When an O_3≡Si• defect near the SiO2/Si(001) interface (model 4) (3.3 Å into the amorphous SiO2 from interface 1, E_F at the VBM of Si, vs. H2 molecules) is calculated with HISS (remark: one site in one model; its depth differs with its charge; not checked against measurements), the defect formation energy at charge +1, measured from the H-passivated configuration of the site is 1.08 eV.
When an O dangling bond with three Hf back bonds close to the interface of amorphous HfO2 on monolayer WS2 (1.5 Å into the amorphous HfO2 from interface 2, Fermi level at the VBM of monolayer WS2, against H2 molecules) is calculated with HISS (remark: one site in one model; not checked against measurements), the defect formation energy at charge 0, measured from the H-passivated configuration of the site is 2.83 eV and the defect formation energy at charge -1, measured from the H-passivated configuration of the site is 2.78 eV.
We ran DFT (r2SCAN) on a near-interface N dangling bond back-bonded to three Ga atoms in HfO2/GaN(0001) (N-polar GaN(000-1) in contact with HfO2, site in GaN 1.3 Å from interface 2, electron chemical potential at the GaN VBM, H2 molecules as reservoir) (remark: one site in one model; not checked against measurements) and found that its defect formation energy at charge 0, measured from the H-passivated configuration of the site is 2.23 eV and its defect formation energy at charge -1, measured from the H-passivated configuration of the site is 3.21 eV.
When a Si dangling bond (backed by three N) near the interface of SiO2 on Si3N4 (model 2) (5.4 Å into the amorphous Si3N4 from interface 1, Fermi level at the VBM of amorphous Si3N4, against H2 molecules) is calculated with DFT (r2SCAN) (remark: one site in one model; not checked against measurements), the defect formation energy at charge +1, measured from the H-passivated configuration of the site is 0.29 eV and the defect formation energy at charge 0, measured from the H-passivated configuration of the site is 1.32 eV.
When a •Ge≡Si3 dangling-bond center close to the SiO2/relaxed Si0.75Ge0.25(001) interface (0.6 Å into the Si0.75Ge0.25 from interface 2, Fermi level at the VBM of Si0.75Ge0.25, against H2 molecules) is calculated with DFT (r2SCAN) (remark: one site in one model; not checked against measurements), the defect formation energy at charge +1, measured from the H-passivated configuration of the site is 1.27 eV, the defect formation energy at charge 0, measured from the H-passivated configuration of the site is 0.83 eV and the defect formation energy at charge -1, measured from the H-passivated configuration of the site is 1.29 eV.
We ran hybrid DFT (HSE06) on a trivalent silicon defect bonded to three Si atoms near the interface of Al-doped HfO2/SiO2 on Si(001) (0.7 Å into the Si from interface 1, the upper (001) face of Si against SiO2, Fermi level at the VBM of Si, against H2 molecules) (remark: one site in one model; not checked against measurements) and found that its defect formation energy at charge +1, measured from the H-passivated configuration of the site is 1.08 eV, its defect formation energy at charge 0, measured from the H-passivated configuration of the site is 1.11 eV and its defect formation energy at charge -1, measured from the H-passivated configuration of the site is 1.96 eV.
We ran DFT (r2SCAN) on a Ge dangling bond back-bonded to three Ge atoms near the GeO2/Ge(111) interface (1.0 Å into Ge from interface 1, E_F = E_VBM(Ge), H2 molecule reference) (remark: one site in one model; not checked against measurements) and found that its defect formation energy at charge +1, measured from the H-passivated configuration of the site is 1.17 eV, its defect formation energy at charge 0, measured from the H-passivated configuration of the site is 0.74 eV and its defect formation energy at charge -1, measured from the H-passivated configuration of the site is 0.68 eV.
When an O dangling bond (backed by three Hf) near the interface of amorphous HfO2 on monolayer MoS2 (2.0 Å into the amorphous HfO2 from interface 1, Fermi level at the VBM of monolayer MoS2, against H2 molecules) is calculated with r2SCAN+rVV10 (remark: one site in one model; not checked against measurements), the defect formation energy at charge -1, measured from the H-passivated configuration of the site is 2.26 eV.
When an N dangling bond (backed by two Si) near the interface of Si3N4 on Si(111) (3.1 Å into the amorphous Si3N4 from interface 2, Fermi level at the VBM of Si, against H2 molecules) is calculated with hybrid DFT (HSE06) (remark: one site in one model; not checked against measurements), the defect formation energy at charge 0, measured from the H-passivated configuration of the site is 2.30 eV and the defect formation energy at charge -1, measured from the H-passivated configuration of the site is 1.57 eV.
When a C dangling bond (backed by three Si) near the interface of nitrided SiO2 on 4H-SiC(11-20) (0.8 Å into the 4H-SiC from interface 2, Fermi level at the VBM of 4H-SiC, against H2 molecules) is calculated with DFT (r2SCAN) (remark: one site in one model; not checked against measurements), the defect formation energy at charge 0, measured from the H-passivated configuration of the site is 2.08 eV and the defect formation energy at charge -1, measured from the H-passivated configuration of the site is 3.42 eV.
We ran hybrid DFT (HSE06) on an Si2=N• dangling bond near the Si4O5N2/Si(001) interface (3.7 Å into the amorphous Si4O5N2 from interface 2, E_F at the VBM of Si, vs. H2 molecules) (remark: one site in one model; not checked against measurements) and found that its defect formation energy at charge 0, measured from the H-passivated configuration of the site is 2.88 eV and its defect formation energy at charge -1, measured from the H-passivated configuration of the site is 2.84 eV.
We ran DFT (r2SCAN) on an As dangling bond (back-bonded to two Ga and one In) near the Al2O3/In0.5Ga0.5As(110) interface (1.0 Å into the In0.5Ga0.5As from interface 2, the lower (110) face of In0.5Ga0.5As against Al2O3, Fermi level at the VBM of In0.5Ga0.5As, against H2 molecules) (remark: one site in one model; not checked against measurements) and found that its defect formation energy at charge -1, measured from the H-passivated configuration of the site is -0.08 eV.
We ran hybrid DFT (HSE06) on a Si dangling bond (backed by two Si and one O) near the interface of ZrO2/SiO2 on Si(001) (0.5 Å into the Si from interface 4, the lower (001) face of Si against SiO2, Fermi level at the VBM of Si, against H2 molecules) (remark: one site in one model; not checked against measurements) and found that its defect formation energy at charge +1, measured from the H-passivated configuration of the site is 1.12 eV, its defect formation energy at charge 0, measured from the H-passivated configuration of the site is 1.37 eV and its defect formation energy at charge -1, measured from the H-passivated configuration of the site is 2.47 eV.
When a N3≡Ga• dangling bond near the Si3N4/GaN polar-face interfaces (Ga-polar GaN(0001) in contact with Si3N4, site in GaN 0.6 Å from interface 1, electron chemical potential at the GaN VBM, H2 molecules as reservoir) is calculated with HISS (remark: one site in one model; the defect moves or rebonds away from this site; not checked against measurements), the defect formation energy at charge -1, measured from the H-passivated configuration of the site is 4.00 eV.
When a Ga dangling bond back-bonded to three As atoms near the HfO2/GaAs(110) interface (0.9 Å into the GaAs from interface 1, the upper (110) face of GaAs against HfO2, Fermi level at the VBM of GaAs, against H2 molecules) is calculated with DFT (r2SCAN) (remark: one site in one model; not checked against measurements), the defect formation energy at charge +1, measured from the H-passivated configuration of the site is 0.10 eV, the defect formation energy at charge 0, measured from the H-passivated configuration of the site is 0.82 eV and the defect formation energy at charge -1, measured from the H-passivated configuration of the site is 1.66 eV.